Computed values

At the r2SCAN level, an In atom (bonded to 6 O; to 5 O without the defect; 2.81 Å from the defect) at interstitial H (charge -1; as a hydroxyl; nearest metals In at 2.5 Å, In at 2.5 Å, In at 2.8 Å, Zn at 2.8 Å and In at 3.0 Å) in amorphous phase of InGaZnO4 (270 K/ps quench) (remark: not checked against measurements; a learned potential made the glass; metals trap two of the electrons, and in HSE06 such forms are almost never as stable as charge +1; without the cell's charged background, about 0.2 eV higher per unit of positive charge; with the core hole its sign may differ) shows a ΔE_B(In 1s, initial state) with respect to the pristine-film In average of -0.02 eV and an In 1s BE shift (initial state only, same atom, defective minus pristine) of -0.04 eV.